Formula; Space group; Case; Theory; Result
Na3MoRh2As3; P21/m, No. 11; -; PET-OMAD, quasi-harmonic to first order (on a structure that the potential relaxed and DFT didn't); "MLIP-predicted CLTE at T = 300 K, averaged over the three axes 17.6 ppm/K; MLIP-predicted mean CLTE, 300 K to 1000 K 18.2 ppm/K; Grüneisen γ (300 K, ML potential) 1.15"
Ir2B3; P63/mmc, No. 194; ISPIN = 1; r²SCAN; theoretical Eg 0.00 eV
TiSi2-type RuAl2; -; -; r²SCAN; "modulus of rigidity 115 GPa; Young's modulus (Y) 286 GPa"
CsCrBr3; Cmcm, No. 63; -; r²SCAN+rVV10; net magnetic moment μ 0.00 μB/atom
Na2PbP4O12; I4/mcm, No. 140; -; r²SCAN; electronic contribution to the dielectric constant from r2SCAN 2.70
HgAuTeCl; P21/m, No. 11; -; r²SCAN+rVV10; formation enthalpy -0.34 eV/atom
CsReN2S; Pbcm, No. 57; -; r²SCAN; theoretical direct band gap 1.46 eV
Li2BeSiO4; I-42m, No. 121; -; HSE; theoretical Eg 7.34 eV